Calculated properties

Crystal	Space group	Case	Theory	Remark	Defect formation energy relative to the lowest-energy Ti site at the Mo-rich limit where a native defect becomes spontaneous [eV]	Defect formation energy relative to the lowest-energy Ti site at the Al-rich limit where a native defect becomes spontaneous [eV]	ΔEf relative to the most stable Ti site (midpoint chemical potentials) [eV]
Mo3Al	Pm-3n	point defect Ti(Al)	DFT (r2SCAN)	not checked against measurements	0.00	2.09	0.71